hybrid DFT (HSE06) run on Ge dangling bond back-bonded to three Ge atoms near the GeO2/Ge(001) interface, 1.5 Å into the Ge from interface 2, total charge 0, reaction: Ge-H + HF → Ge-F + H2 (remark: one path at one site in one model; not checked against measurements) finished: energy of the transition state relative to the neutral passivated site alone and HF in the gas = 1.88 eV, energy of the final state relative to the neutral passivated site alone and HF in the gas = 0.23 eV, reaction energy from separated reactants to separated products = -0.05 eV